First-principles data

r²SCAN+rVV10 run on C₄H₆O₆ (2,3-dihydroxybutanedioic acid) (P2₁, #4) finished: b-axis hole mass mh,b = 1.9 m_0, hole eff. mass (6° from [101̄]) = 9.4 m_0, hole eff. mass (19° from [101]) = 18 m_0
r²SCAN+U+rVV10 run on Cl6 Cs2 Mn1 Tl2 (C2/m, #12) finished: hole eff. mass (3° from [101]) = 1.0 m_0, b-axis hole mass mh,b = 1.2 m_0, hole eff. mass (15° from [101̄]) = 14 m_0
r²SCAN+U run on Ba1 Co1 O6 Se2 (Pnma, #62) finished: b-axis hole mass mh,b = 10 m_0, hole effective mass along [001] = 20 m_0, hole effective mass along the a axis = 24 m_0
r²SCAN run on Hf2RhIrBi2 (Pm) finished: hole effective mass along [001] = 0.46 m_0, mh* (⊥ bc plane) = 0.47 m_0, b-axis hole mass mh,b = 0.47 m_0
r²SCAN+rVV10 run on CsNaThCl6 (P-31c) finished: basal-plane hole effective mass = 18 m_0, hole effective mass along [001] = 16 m_0
r²SCAN run on Mg1 S3 Zn2 (Imm2, #44) finished: hole effective mass along the a axis = 0.77 m_0, hole effective mass along [001] = 1.1 m_0, b-axis hole mass mh,b = 1.3 m_0
r²SCAN run on Ba1 H9 Tc1 (P6₃/mmc, #194) finished: basal-plane hole effective mass = 1.3 m_0, hole effective mass along [001] = 0.88 m_0
r²SCAN+rVV10 run on As1 Cd1 Cl6 K1 (P312, #149) finished: basal-plane hole effective mass = 17 m_0, hole effective mass along [001] = 4.6 m_0
r²SCAN run on K5 O5 Pa1 (C2/m, #12) finished: hole eff. mass (26° from [101]) = 2.9 m_0, b-axis hole mass mh,b = 6.9 m_0, hole eff. mass (5° from [101̄]) = 9.7 m_0
r²SCAN+rVV10 run on Rb₂S₂ (rubidium disulfide) (Immm, #71) finished: hole effective mass along the a axis = 1.6 m_0, b-axis hole mass mh,b = 3.0 m_0, hole effective mass along [001] = 3.4 m_0
r²SCAN+rVV10 run on K3 S8 Ti1 Y3 (R3̄m, #166) finished: basal-plane hole effective mass = 0.59 m_0, hole effective mass along [001] = 9.2 m_0
r²SCAN run on Cr1 La2 Sc1 Se6 (P2₁/c, #14) finished: out-of-plane hole effective mass (⊥ ab) = 0.24 m_0, hole effective mass along the a axis = 1.0 m_0, b-axis hole mass mh,b = 1.3 m_0
r²SCAN+U run on Ca₂MnO₄ (dicalcium manganate) (I4/mmm, #139) finished: basal-plane hole effective mass = 2.7 m_0, hole effective mass along [001] = 0.98 m_0
r²SCAN+rVV10 run on C₁₂H₁₂CuN₂O₆ (Cc, #9) finished: hole effective mass along the a axis = 19 m_0
r²SCAN run on Li4 O6 Tc1 Ti1 (C2, #5) finished: hole effective mass along the a axis = 8.5 m_0, b-axis hole mass mh,b = 11 m_0
r²SCAN run on ScAm2NbO7 (Imma) finished: b-axis hole mass mh,b = 1.2 m_0, hole effective mass along [001] = 2.8 m_0, hole effective mass along the a axis = 3.6 m_0